We ran GGA-PBEsol on Sc3GeTe2 in P-3m1 and found that its resistivity ρ at 300 K is 29.9 μΩ cm.
When NbV2B6 in P6/mmm is calculated with GGA-PBEsol, the resistivity ρ at 300 K is 10.9 μΩ cm.
When MgZr₂C in R3̄m is calculated with GGA-PBEsol, the resistivity ρ at 300 K is 19.9 μΩ cm.
When Nb2MoRu4Ir in P4/mmm is calculated with GGA-PBEsol, the resistivity ρ at 300 K is 22.7 μΩ cm.